First-principles data

hydroxylated wurtzite ZnO(0001) (5.6 bridging OH/nm²), surface Zn atom (bonded to 5 O; 1.2 Å below the adsorbate-free surface's top heavy atom; one of 2 alike) beside intact adsorbed iPrOH, at a coverage of 0.92/nm² | r²SCAN+rVV10 (remark: the slab has an unscreened polarization field; at best metastable, as a reacted form is lower; a bond of the surface opens) | smallest bonded Zn–O distance: 1.98 Å | longest Zn-O bond distance: 2.18 Å
the reaction MoOCl3* → MoCl3* + O* on Mo(110) precovered with 10.7 CO per nm², 1.12 nm² cell | r²SCAN+rVV10//rev-vdW-DF2 (remark: the same calculation in rev-vdW-DF2 missed its lab check on clean surfaces' barriers; an adsorbed state may be short-lived; it may split as it lands; the saddle has no imaginary mode on a rigid slab; an earlier saddle may be higher; the top lies below the separated reactants or products) | reaction barrier measured from the adsorbed reactant: -0.04 eV
parallel bilayer of CdBr$_2$ along the sliding pathway from AbC/AbC to AbC/BcA stacking, stacking sequence read from the bottom up, capital letters denote anions | DFT (LDA) (remark: not checked against measurements) | unit-cell parameter frozen at the single-layer value: 3.891 Å | E$_b$ for sliding from AbC AbC stacking: 13.70 meV per unit cell | area-normalised sliding barrier from the AbC AbC stacking: 1.045 meV Å⁻² | sliding barrier relative to AbC BcA stacking: 11.80 meV per unit cell | peak interlayer shear stress (AbC AbC start): 234 MPa
vitreous GeS$_2$, reaction Ge-S + H2S → Ge-SH + H-S of one molecule with one Ge-S bond, single typical site, bond length 2.21 Å, target Ge coordination: 4 S, leaving S coordination: 2 Ge, bond angle at S: 98°, molecule alongside but not yet reacted | r²SCAN+rVV10 (remark: a learned potential made the glass) | d(Ge–S) between the attacked and leaving atoms: 2.19 Å | distance between the attacked Ge and the S of the molecule: 4.41 Å | internuclear distance r from the transferred H to the S of the attacking molecule: 1.34 Å | d(S_leaving–H_transferred): 2.72 Å
vitreous InGaZnO$_4$, reaction In-O + NH3 → In-NH2 + H-O of one molecule with one In-O bond, attack at the In of one InO6 unit, on a typical 2.19 Å bond whose leaving O is shared by 4 In at 108°, 112° and 139° to it | PBE0-D3(BJ) on r²SCAN+rVV10 geometries (remark: a learned potential made the glass) | calculated HOMO–LUMO gap at Γ of the initial molecule-free cell: 3.42 eV | calculated Γ-point band gap of the supercell in the pre-reaction complex: 3.33 eV
bond-breaking step that turns adsorbed Hf(NH$_3$)Cl into adsorbed Hf(NH$_3$) plus chlorine adatom on Hf/N-terminated HfN(100) | harmonic transition-state theory on optB88-vdW//rev-vdW-DF2 (remark: the same calculation in rev-vdW-DF2 missed its lab check on barriers) | log₁₀ of the forward rate constant k$_f$ (s⁻¹) at 200 °C: 5.6 | log₁₀ of the forward rate constant k$_f$ (s⁻¹) at 300 °C: 6.7 | log₁₀ of the forward rate constant k$_f$ (s⁻¹) at 400 °C: 7.5
RuCl2(CO)3 adsorbed on Ru(0001) precovered with 3.9 Cl per nm², 1.02 nm² cell | rev-vdW-DF2 (remark: the layer rearranges into a higher form than its reference, and a lower one may exist) | minimum Ru(ads)-Ru(surf) bond distance: 2.76 Å | shortest interfacial C–Ru bond, adsorbate C to surface Ru: 1.99 Å | shortest interfacial Cl–Ru bond, adsorbate Cl to surface Ru: 2.40 Å | maximum Ru-C bond length within the adsorbate: 2.17 Å | maximum C-O bond length within the adsorbate: 1.18 Å | maximum Ru-Cl bond length within the adsorbate: 2.56 Å
lithium- and boron-codoped wurtzite ZnO, with 8.33% and 8.33% of cation sites occupied, respectively, unstressed, one Zn$_{40}$Li$_4$B$_4$O$_{48}$ SQS, uniform polarity inversion across the flat-layer hexagonal state | DFT-r2SCAN (remark: the same calculation in r2SCAN+rVV10 missed its lab check; real films switch at far lower fields) | forward-switching intrinsic E$_c$, from the steepest gradient of the energy–polarization path: 18.1 MV/cm | E$_c$,int from the path's maximum slope, backward direction: 24.1 MV/cm
HfZrO$_4$ in #7, lanthanum substitutional on hafnium neighboring a vacancy on the oxygen sublattice (LaHf–VO), polar orthorhombic phase, Hf and Zr in alternate (001) planes, charge +2, spin 1/2, on the O site with 2 Hf and 1 Zr at a mean 2.11 Å, about C1 symmetry, nucleus: Hf with 7 O at 2.09 to 2.20 Å, 2.14 Å from the atom with the most spin | DD-PBE0 on HSE06 geometries (remark: the defect's images may have set the spin's place) | Voronoi atomic spin population ρ: -0.009 electrons
Zn on Si's site near the interface of amorphous SiO2 on amorphous InGaZnO4, 2.3 Å into the amorphous SiO2 from interface 1, at a site bonded to 4 O, Fermi level at the VBM of amorphous InGaZnO4, against hcp Zn and Si | DFT-r2SCAN (remark: one site in one model; not checked against measurements) | E$_{form}$(q = -1): 9.30 eV | E$_{form}$(q = -2): 11.06 eV
gaseous CoCp(NMe3), name: (cyclopentadienyl)(trimethylamine)cobalt | ωB97M-V//ωB97X-D3(BJ) (remark: the ion is at best metastable) | Co 4s weight in the excess-electron MO of the fragmented anion: 73 % | contribution from outside the free atoms' occupied shells to the added electron's orbital in the fragmented anion: 22 % | ⟨r²⟩^(1/2) of the extra electron's orbital in the dissociated anion: 2.3 Å
bare monoclinic-phase ZrO$_2$ ($\bar{1}$11) substrate, surface Zr atom (bonded to 6 O, and to O and C of the adsorbate; 0.9 Å below the adsorbate-free surface's top heavy atom) beside intact adsorbed CO2, at a coverage of 0.75/nm² | r²SCAN on r²SCAN+rVV10 geometries | initial-state Bader charge of Zr (no core hole): 2.66 e | Q$_{Bader}$ of Zr (final state, incl. core-hole charge): 2.69 e